First-principles data

compound; symmetry; case; theory; result
Ta3AgAu2Zn6; Cmmm; -; HSE; "density of states within about 0.4 eV of the Fermi energy 0.307 states/eV per atom; modulus of rigidity (Hill average) 51.48 GPa; Hill-averaged Young's modulus 137.2 GPa; Poisson's ratio from the Hill-averaged bulk and shear moduli 0.332; longitudinal wave velocity of the polycrystalline aggregate 4.057 km s⁻¹; polycrystalline transverse sound velocity 2.033 km s⁻¹"
CoPd2; Pnma; -; r²SCAN; "density of states within about 0.4 eV of the Fermi energy 0.846 states/eV per atom; spin polarization near the Fermi level -64.22 %; highest spin moment of any atom 2.213 μ_B"
Ni2N; Pbcn; on the lattice of Mn2N; r²SCAN; density of states within about 0.4 eV of the Fermi energy 0.926 states/eV per atom
Ca3Cu2Be2P4; P-3m1; -; LDA; density of states within about 0.4 eV of the Fermi energy 0.171 states/eV per atom
TiNbC; R3m; on the lattice of HfTiC; r²SCAN; density of states within about 0.4 eV of the Fermi energy 0.810 states/eV per atom
Sc3TeS2; P-3m1; -; TM; density of states within about 0.4 eV of the Fermi energy 0.584 states/eV per atom
Sc9Al3N2; P-3m1; -; mBEEF; density of states within about 0.4 eV of the Fermi energy 0.778 states/eV per atom
D024 TiNi3; -; -; TPSS; density of states within about 0.4 eV of the Fermi energy 0.301 states/eV per atom
Ta2Sn3Te10; P-3m1; -; r²SCAN+D3(BJ); density of states within about 0.4 eV of the Fermi energy 0.487 states/eV per atom
MoW3Te8; Pm; -; HSE06+D3(BJ); density of states within about 0.4 eV of the Fermi energy 0.154 states/eV per atom
Mn2Ga2S5; P-3m1; no spin; r²SCAN+rVV10; "density of states within about 0.4 eV of the Fermi energy 0.442 states/eV per atom; total energy relative to the ferromagnetically initialized calculation 2139 meV per Mn atom"
TaHf7N4; P3m1; -0.8% biaxial strain in the (0001) plane; mBEEF; density of states within about 0.4 eV of the Fermi energy 0.537 states/eV per atom